1. unsupported 2-cation-layer HfO2 (111) slab cleaved from the monoclinic P21/c phase, with 4 H2O taken up on each face per 49 Å² cell: PBEsol on r²SCAN+rVV10 geometries (remark: not checked against measurements; sensitive to the arrangement of H) vacuum-level difference ΔE_vac between the two sides (absolute value) 0.01 eV